{"compound": "ReV2NaO9", "space_group": "P4/n, #85", "method": "r2SCAN", "enthalpy of formation [eV/atom]": -2.18}
{"compound": "La2NBr", "space_group": "P63/mmc", "method": "PBEsol", "λ_ep⟨(ħω)²⟩ [meV²]": 91, "logarithmically averaged phonon energy ħω_log [meV]": 18.5}